DFT results

cubic TiN(100) on a hexagonal Dy(0001) substrate
functional: r²SCAN+rVV10
work of separation: 2.57 J/m2
minimum interfacial distance: 2.35 Å
work function of the film minus that of the substrate: -0.444 eV

B1 LiF(100) on a cubic HgF2(100) substrate
functional: r²SCAN+rVV10
work of separation: 0.513 J/m2
minimum interfacial distance: 1.95 Å
interface dipole potential: -1.11 eV

Fm-3m SrF2(111) on R-3c Al2O3(01-12), fit 2
functional: r²SCAN+rVV10
work of separation: 1.35 J/m2
minimum interfacial distance: 1.75 Å
interface dipole potential: -1.58 eV

face-centered cubic Au(100) on a cubic HgF2(100) substrate, fit 4
functional: r²SCAN+rVV10
remark: this method failed a lab check: work of separation
work of separation: 1.34 J/m2

Pna21 MgSiN2(010) on R-3c Al2O3(01-12)
functional: r²SCAN+rVV10
work of separation: 3.48 J/m2
minimum interfacial distance: 1.73 Å
interface dipole potential: -0.397 eV

B1 KF(100) on a cubic BaSnO3(100) substrate
functional: r²SCAN+rVV10
work of separation: 0.828 J/m2
minimum interfacial distance: 2.12 Å
interface dipole potential: -2.70 eV

Fm-3m NaCl(100) on P4/nmm TmOI(001), fit 2
functional: r²SCAN+rVV10
work of separation: 0.175 J/m2
minimum interfacial distance: 3.69 Å
interface dipole potential: 0.0677 eV

Pm-3m ScPd3(100) on Pm-3m SrTiO3(100)
functional: r²SCAN+rVV10
remark: this method failed a lab check: work of separation
work of separation: 2.01 J/m2

antifluorite Be2C(111) on a SiC(111)B (F-43m) substrate
functional: r²SCAN+rVV10
work of separation: 2.70 J/m2
minimum interfacial distance: 1.75 Å
interface dipole potential: 0.133 eV

monoclinic Sr2Ru3O10(10-1) on an orthorhombic YGe3(010) substrate
functional: r²SCAN+rVV10
work of separation: 4.34 J/m2
minimum interfacial distance: 2.10 Å
work function of the film minus that of the substrate: 2.58 eV

cubic SrF2(110) on a hexagonal YSF(10-10) substrate, fit 2
functional: r²SCAN+rVV10
work of separation: 0.503 J/m2
minimum interfacial distance: 2.33 Å
interface dipole potential: -1.19 eV

rutile-type RuO2(100) on a B1 CdO(100) substrate
functional: r²SCAN+rVV10
remark: this method failed a lab check: work of separation
work of separation: 0.760 J/m2

Fm-3m Li2Te(111) on P-3m1 CaI2(0001), fit 2
functional: r²SCAN+rVV10
work of separation: 0.172 J/m2
minimum interfacial distance: 3.14 Å
interface dipole potential: 0.168 eV

cubic ScS(100) on a cubic TaC(100) substrate, fit 2
functional: r²SCAN+rVV10
work of separation: 1.13 J/m2
minimum interfacial distance: 2.34 Å
work function of the film minus that of the substrate: -0.874 eV

cubic FeCo(110) on an orthorhombic CaZrO3(001) substrate
functional: r²SCAN+rVV10
remark: this method failed a lab check: work of separation
work of separation: 1.44 J/m2

P63/mmc Os(0001) on I4/mcm Mo5Si3(110)
functional: r²SCAN+rVV10
work of separation: 5.52 J/m2
minimum interfacial distance: 2.52 Å
work function of the film minus that of the substrate: 0.837 eV

orthorhombic BaPdS2(110) on a tetragonal CuInS2(101) substrate
functional: r²SCAN+rVV10
work of separation: 0.658 J/m2
minimum interfacial distance: 2.63 Å
interface dipole potential: -2.22 eV

cubic ZnSe(110) on a tetragonal CuGaSe2(101) substrate, fit 2
functional: r²SCAN+rVV10
work of separation: 0.331 J/m2
minimum interfacial distance: 2.32 Å
interface dipole potential: 0.0383 eV

Mn5Si3-type Ti5Si3(10-10) on a rhombohedral InF3(10-14) substrate
functional: r²SCAN+rVV10
remark: this method failed a lab check: work of separation
work of separation: 3.99 J/m2

hexagonal Ti2AlC(0001) on a hexagonal AlN(11-20) substrate, fit 3
functional: r²SCAN+rVV10
remark: this method failed a lab check: work of separation
work of separation: 3.00 J/m2

rhombohedral Al2O3(0001) on an orthorhombic Si2N2O(110) substrate, fit 2
functional: r²SCAN+rVV10
work of separation: 2.11 J/m2
minimum interfacial distance: 1.66 Å
interface dipole potential: -0.996 eV

B2 PrCd(110) on a B3 AlSb(110) substrate
functional: r²SCAN+rVV10
remark: this method failed a lab check: work of separation
work of separation: 1.54 J/m2

face-centered cubic Au(100) on a matlockite-type CaHBr(001) substrate
functional: r²SCAN+rVV10
remark: this method failed a lab check: work of separation
work of separation: 0.386 J/m2

hexagonal MoS2(0001) on a cubic GaAs(110) substrate
functional: r²SCAN+rVV10
work of separation: 0.259 J/m2
minimum interfacial distance: 3.42 Å
interface dipole potential: 0.150 eV